Crystal	Space group	Case	Functional	Remark	Result
AlF$_{3}$* dissociation to AlF$_{2}$* + F* on the RuAl(110) surface exposing both Al and Ru	-	-	rev-vdW-DF2	this method missed its lab check	activation energy from the adsorbed reactant 0.59 eV; E$_{TS}$ relative to the gas-phase reactant -1.07 eV
short-circuited TaN(111)/Hf$_{0.5}$Zr$_{0.5}$O$_{2}$(001)/TaN(111) capacitor with a polar Pca2_1 film and Ta-terminated electrodes	-	8 cation planes thick, ordered alloy, rock-salt TaN strained to fit the film, abrupt single-domain model, polarization counted from cubic fluorite, with 1/2 O added and 1/2 H added for each outermost cation at its top interface, polarized toward the top interface, at the interface that the polarization points toward	r2SCAN+rVV10	not checked against measurements; an electrode reconstructed	maximum protrusion of film oxygen beyond the film's outermost cations 1.70 angstrom
Si3H8 adsorbed on Si-terminated C54-TiSi2(111) precovered with 1.7 C6H6 per nm²	-	1.82 nm² cell	rev-vdW-DF2	this method missed its lab check on clean surfaces; a pose with a barely broken bond is lower; an adsorbed state may be short-lived; it may split as it lands	adsorption energy, with more negative values meaning stronger binding -0.63 eV
Mg3CdTe4	P-43m	As on Te's site, an ordered alloy	r2SCAN+rVV10	-	N$_{unpaired}$ (q = +1) 0.0; N$_{unpaired}$ (q = 0) 1; N$_{unpaired}$ (q = -1) 0.0
indium substituting for hafnium near the interface of amorphous HfO$_{2}$ on amorphous InGaZn$_{4}$O$_{7}$	-	site 2.6 Å deep on the a-HfO$_{2}$ side of interface 1, coordinated by 7 O, E$_{F}$ = E$_{VBM}$(a-InGaZn$_{4}$O$_{7}$), μ_In from tetragonal In and μ_Hf from hcp Hf	r²SCAN	one site in one model; includes a wider rearrangement of the stack; not checked against measurements	defect formation energy in charge state -1 8.05 eV
dissociation of adsorbed Ti(N(CH$_{3}$)$_{2}$)3 into adsorbed Ti(N(CH$_{3}$)$_{2}$)2 and adsorbed N(CH$_{3}$)$_{2}$ on Ti$_{5}$Si$_{3}$(0001) with Si/Ti termination	-	-	harmonic transition-state theory on optB88-vdW//rev-vdW-DF2	the same calculation in rev-vdW-DF2 missed its lab check on barriers; the program warned about an electronic state	log10 of the forward rate constant in s⁻¹ at 200 °C 9.6; log10 of the forward rate constant in s⁻¹ at 300 °C 10.3; log10 of the forward rate constant in s⁻¹ at 400 °C 10.8; log10 of the reverse rate coefficient in s⁻¹ per surface site at 300 °C, for unit coverages of the reacting species 7.5
aqueous [Mn(C6H5O7)(H2O)3]	-	octahedral, quintet, ligand bound by 1 alcohol O and 2 carboxyl O, protonated at carboxyl O; ligand, in any protonation state: citrate	B3LYP-D4/C-PCM with no outer waters	-	O–H bond length of the H with the most positive partial charge 0.973 angstrom; zero-point energy 504.8 kJ mol⁻¹; CN(Mn) 6
gaseous Rh(allyl)2	-	name: bis(allyl)rhodium	G0W0@ωB97X-D3(BJ)//ωB97X-D3(BJ)	not checked against measurements	vertical ionization energy from occupied level 7 (counted from the HOMO, degenerate levels as one) 9.2 eV; vertical ionization energy from occupied level 8 (counted from the HOMO, degenerate levels as one) 9.5 eV; vertical ionization energy from occupied level 9 (counted from the HOMO, degenerate levels as one) 10.1 eV; vertical ionization energy from occupied level 10 (counted from the HOMO, degenerate levels as one) 10.4 eV; vertical ionization energy from occupied level 11 (counted from the HOMO, degenerate levels as one) 10.5 eV; vertical ionization energy from occupied level 12 (counted from the HOMO, degenerate levels as one) 11.9 eV
cubic boron arsenide	-	Cr$_{\mathrm{B}}$, net spin moment: 2 μB for charge +1, 3 μB for charge 0	HSE06	may be a broken-symmetry spin state; such values missed their lab check	reorganization energy in charge state +1, from the optimized geometry of charge state 0 0.20 eV; Huang–Rhys factor on the q = +1 potential energy surface, starting from the q = 0 structure 13; ħΩ (charge +1, +1/0 configuration coordinate) 15 meV; reorganization energy in charge state 0, from the optimized geometry of charge state +1 0.20 eV; Huang–Rhys factor on the q = 0 potential energy surface, starting from the q = +1 structure 13; ħΩ (charge 0, +1/0 configuration coordinate) 15 meV
substrate-free HfO$_{2}$ film 8 cation layers thick, cut parallel to the (112) plane of the tetragonal P42/nmc crystal	-	indexing cell: 3.6 × 3.6 × 5.2 Å, surface substitution: O → 2 Cl, count on each face: 1 per 36 Å² cell	r2SCAN on r2SCAN+rVV10 geometries	not checked against measurements; the bare film is only metastable; it may have no barrier to the lower form; only metastable	ΔE$_{rxn}$ per O exchanged for 2 Cl (clean-slab reference, HCl consumed, H$_{2}$O formed, negative if favored) -2.855 eV
3C-silicon carbide	F$\bar{4}$3m, cubic	Pb$_{\mathrm{C}}$, defect charge +3, spin moment 3 μ$_{B}$, concentration 1·10²⁰ cm⁻³, neglecting scattering by free electrons and holes	HSE06 (partly with r2SCAN force constants) + T-matrix and Boltzmann transport	the same calculation in r2SCAN missed its lab check on dopants that give free carriers; the defect's scattering is probably a little low; leaves out scattering by the defect's spin or reorientation; from a small supercell, whose images affect the defect strongly	phonon thermal conductivity at 200 K 171 W/(m·K); phonon thermal conductivity at 400 K 131 W/(m·K); phonon thermal conductivity at 600 K 103 W/(m·K)
H-covered Ge(110) with one adatom bound to each topmost Ge	-	etch step (*Ge)(*GeH)2Ge• + Cl2(g) → (*Ge)(*GeH)2GeCl + Cl(g) (the dangling bond taking Cl from Cl2), supercell cross-section 1.36 nm²	rev-vdW-DF2//r2SCAN+rVV10	not checked against measurements; other bonds change too	desorption energy of the gas-phase product 1.69 eV
HfC	Fm-3m	Si migration by the vacancy mechanism, on C's site, paired with a vacancy of C, rich limits set by the pure elements or spontaneous vacancies, ignoring other compounds	optB86b-vdW on r2SCAN geometries	the same calculation in r2SCAN missed its lab check; diffusion in real samples may be far faster	diffusion activation energy at the equilibrium vacancy concentration under Hf-rich conditions 2.97 eV; diffusion activation energy at the equilibrium vacancy concentration under C-rich conditions 4.39 eV
Ga-O bond-breaking reaction in wet etching of Ga silicate (cluster model [Ga(OH)$_{3}$-OSi(OH)$_{3}$]⁻) by aqueous H$_{3}$PO$_{4}$	-	3 additional explicit H₂O, etchant at 1 mol L⁻¹, path starting with binding of the new group at the metal center	ωB97M-V/SMD//B3LYP-D4	this method missed its lab check; includes the metal's uptake of water; the metal may hold too few waters; forms with a further bridge, which can be much lower, were left out	E$_{el}$(INT1, bond intact, new non-water group on the metal) − E$_{el}$(separated reactants) -123.5 kJ mol⁻¹; electronic energy of the product complex relative to the isolated reactants -113.5 kJ mol⁻¹
defect complex of C_O and H near the interface of amorphous Al$_{2}$O$_{3}$ on amorphous InGa$_{3}$Zn$_{2}$O$_{8}$	-	z = 5.9 Å into amorphous InGa$_{3}$Zn$_{2}$O$_{8}$, with z = 0 at interface 1	TASK	one site in one model; a metastable level in HSE06; the glass itself may hold the carrier; the passivant doesn't stay bonded at the defect; includes a wider rearrangement of the stack; the same calculation in HSE06 missed its lab check	defect level (+4/+3) above E$_{V}$ of a-InGa$_{3}$Zn$_{2}$O$_{8}$ 0.36 eV
unpassivated TiN(100) surface	-	etch step *NH2 + *NH → *N + NH3(g) (NH3 forming from NH2 and a neighbouring NH; once the site has reacted with 3 HCl), 1.16 nm^2 surface supercell	r2SCAN+rVV10	not checked against measurements; a higher saddle may lie on the way; the initial surface may have a lower form; the reference surface relaxed to a lower form; the saddle covers only a later part of the step	activation energy 0.42 eV
rearranged bare (0001)-oriented beta-Si$_{3}$N$_{4}$ surface after adsorbing 12.0 × 10¹⁴ H atoms/cm²	-	1.50 nm^2 surface supercell	HSE06//r2SCAN+rVV10	a rebuilt layer, which a real surface needn't reach	vacuum-referenced VBM of the slab's upper half -5.72 eV; CBM of the slab's upper half vs. vacuum -0.73 eV
Ti$_{3}$SiC$_{2}$ (titanium silicon carbide)	P6$_{3}$/mmc, hexagonal	vacancy-mediated migration of Pd, Si-site substitutional–vacancy pair, vacancy also on the Si site	r²SCAN	not checked against measurements	vacancy–solute binding energy, positive for attraction -0.03 eV
WSe$_{2}$/CuBiP$_{2}$Se$_{6}$ heterostructure (monolayer on polar monolayer)	-	commensurate 2×2 on 1×1 cell with the polar layer strained, on reversal of that layer's dipole to point toward WSe$_{2}$ instead of away	r2SCAN+rVV10	not checked against measurements	change in total energy per unit area -1.05 meV Å⁻²; change in the vacuum electrostatic potential offset V$_{top}$ − V$_{bottom}$ 0.578 V; shift of the WSe$_{2}$ conduction band minimum relative to that of the polar layer -0.344 eV; variation of the average electric potential at the WSe$_{2}$ atomic positions, measured from the corresponding polar-layer average 0.300 V
Al(CH$_{3}$)$_{3}$* → Al(CH$_{3}$)$_{2}$* + CH$_{3}$* over Al$_{3}$Sc(111) terminated by Al and Sc, cyclopentadienyl precoverage 3.0 nm⁻²	-	cell cross-section 2.03 nm^2	r2SCAN+rVV10//rev-vdW-DF2	the same calculation in rev-vdW-DF2 missed its lab check on clean surfaces' barriers; the surface itself rearranges; may include a further rebuilding of the surface; it binds differently on the clean surface; the clean surface's cell may differ in width	E$_{TS}$(covered) − E$_{TS}$(clean), both relative to the gas phase 1.02 eV
MoBr$_{4}$···SiH$_{2}$Cl$_{2}$ precursor complex on the gas-phase silylation pathway to Mo(SiHCl$_{2}$)Br$_{3}$ + HBr	-	triplet state	PBE0-D3(BJ)//ωB97X-D3(BJ)	not checked against measurements	relative enthalpy ΔH at 298 K (isolated reactants taken as zero) -11.8 kJ mol⁻¹
a-In-Zn-O (cation ratio In:Zn = 2:1)	-	O atom (neighbours Zn at 1.92 Å (which has 4 O), In at 2.03 Å (3 O), In at 2.18 Å (5 O); 3.89 Å from the defect) at an O vacancy holding one H (charge 0; as H on metal; the missing O was bonded to 3 In; nearest metals In at 1.8 Å, In at 2.3 Å, In at 2.3 Å, Zn at 3.1 Å and In at 3.5 Å)	HSE06 on r2SCAN geometries	not checked against measurements; a learned potential made the glass; it may ionize in a larger cell; this form is never the stable one in HSE06	isotropic hyperfine interaction constant of the ¹⁷O nucleus -26.2 MHz; principal value of A(¹⁷O) with the smallest magnitude -16.1 MHz; oxygen-17 principal hyperfine parameter A of intermediate magnitude -16.5 MHz; largest-magnitude principal value of the ¹⁷O hyperfine tensor -46.2 MHz
C	Fd-3m	B on C's site next to B on C's site, charge -1, spin 1/2, about D3d symmetry, nucleus: C with 4 C at 1.54 Å, 4.25 Å from the atom with the most spin, mean of 6 alike	r2SCAN on HSE06 geometries	in a test radical the isotropic part was over 25% off the all-electron value	isotropic HFCC for ¹³C 1.16 MHz; axial component b of the carbon-13 hyperfine tensor (A∥ = a + 2b) 0.46 MHz
amorphous In-Ga-Zn oxide (In:Ga:Zn = 3:1:2)	-	O atom (bonded to 1 In, 1 Ga and 1 Zn; 3.61 Å from the defect) at an O vacancy (charge 0; the missing O was bonded to 3 In; nearest metals In at 1.9 Å, In at 1.9 Å, In at 2.3 Å, Zn at 3.5 Å and Zn at 3.5 Å)	LAK on r2SCAN geometries	such values missed their lab check; a learned potential made the glass	¹⁷O quadrupolar coupling constant C_Q 4.90 MHz
isolated W atom on Ru(0001) precovered with 1/4 monolayer of N	-	-	PBEsol	the added element's arrangement is assumed	d$_{TS}$(ad–Ru), shortest, lowest-barrier hop 2.32 angstrom; saddle-point height over the outermost atom of the clean surface, lowest-energy hopping path 0.70 angstrom; Bader partial charge at the lowest-barrier hop's transition state 0.68 e; magnitude of the adatom's Hirshfeld spin moment at the transition state of the lowest-barrier hop 0.00 μ_B
amorphous InGaZnO4 (cooled at 3 K/ps)	-	O atom (bonded to 1 In, 1 Ga and 1 Zn at 1.82 to 2.07 Å) (the lower in coupling of 2 such), defect-free, quenched sample 6	HSE06 on r2SCAN geometries	such values missed their lab check; a learned potential made the glass	¹⁷O quadrupolar coupling constant C_Q 4.95 MHz
AlAs	F-43m	in tension along [210], other stresses relaxed	PBEsol	-	true stress at 23.1% tensile strain 13.3 GPa; true stress at 23.8% tensile strain 13.1 GPa
cubic scandium oxide	-	Ru$_{\mathrm{Sc}}$, site 8a, first coordination shell 6 × O, average site–O distance 2.12 Å	r²SCAN	the spin is unsure	on-site magnetic moment of Ru in the -4 charge state, integrated over the PAW sphere 1.03 μ_B
a-In-Ga-O (cation ratio In:Ga = 2:1)	-	O atom (neighbours Ga at 2.03 Å (which has 5 O), In at 2.08 Å (4 O), In at 2.14 Å (6 O); 2.39 Å from the defect) at an O vacancy (charge +2; the missing O was bonded to 4 In; nearest metals In at 2.2 Å, In at 2.4 Å, In at 2.6 Å, In at 2.7 Å and In at 3.5 Å)	HSE06 ΔSCF on r2SCAN geometries	not checked against measurements; a learned potential made the glass; without the cell's charged background, about 0.2 eV higher per unit of positive charge	O 1s core-level shift (CLS) from the mean O binding energy in the pristine film -0.16 eV
product complex of the gas-phase protolysis Sc(MeCp)3 + HI → Sc(MeCp)2I + MeCpH	-	singlet; MeCpH: 1-methylcyclopentadiene	ωB97X-D3(BJ)	-	S − ΣS(free reactants) at 298 K, 1 bar -136.1 J/(mol K); Hirshfeld fragment charge (first reactant) 0.24 e
β-phase Ga$_{2}$O$_{3}$ (C2/m) at a doping level of 1.6×10²¹ cm⁻³ (V substituting for 4.17% of the Ga atoms)	-	r2SCAN cell dimensions of the dopant-free crystal, periodic neutral dopants on 6-coordinate sites with O ligands, local point group m, spin-orbit effects excluded	TASK on r2SCAN geometries	not checked against measurements	computed mean energy of the second-lowest majority-spin V d level in the gap above the valence band edge 2.67 eV; computed bottom of the second-lowest majority-spin V d level in the gap (above the valence band edge) 2.65 eV; computed top of the second-lowest majority-spin V d level in the gap (above the valence band edge) 2.69 eV; filling of the second majority-spin V d level in the gap, counted from the bottom 100 %; share on V of the second-lowest majority-spin V d level in the gap 86 %
hydroxylated hexagonal La$_{2}$O$_{3}$(0001) surface at a coverage of 10.0 OH nm⁻²	-	C atom (in C2H3O2; bonded to 3 H and C) of reacted acetic acid (split into C2H3O2 (on La) and H (on O)), adsorbed at an areal density of 0.83/nm²	r2SCAN on r2SCAN+rVV10 geometries	one of several forms of this termination; the surface is metastable, as it has a lower form; other products may be lower	ground-state QTAIM charge of C -0.08 e